Calculated properties

| Formula | Space group | Functional | Remark | Energy of mixing from Si3C2 and Ge3C2 in the Cm structure [meV/atom] |
|---|---|---|---|---|
| monoclinic SiGe5C4 | Cm | DFT (PBE) | doubtful: the cell and its end members may not have kept one structure | 51.73 |
| monoclinic Si5GeC4 | Cm | PET-OMAD-S (machine-learned potential) | doubtful: the cell and its end members may not have kept one structure | 35.65 |
| monoclinic SiGe2C2 | Cm | GFN1-xTB (tight binding) | doubtful: the cell and its end members may not have kept one structure | 189.3 |